Compound; Case; Functional; Remark; Co-adsorption energy of both molecules before reaction (negative if bound) [eV]; Reaction energy (from the separated reactants to the separated products) [eV]; Reaction energy (from the separated reactants to the separated products, at the best site found) [eV]; Reaction energy (from the separated reactants to the adsorbed products, before desorption) [eV]; Desorption energy of both gaseous products [eV]
SiO2(101) surface (α-cristobalite) bearing 4.9 OH/nm² as single silanols; "reaction O-BCl2* + H2O + H2O → O-BCl(OH)* + HCl + H2O (co-reactant's ligand exchange; following O-H* + BCl3 → O-BCl2* + HCl; the grafted B is bonded to one O of the surface), 1.63 nm² surface cell"; RPBE//r2SCAN+rVV10; not checked against measurements; -0.78; -0.50; -0.52; -0.87; 0.37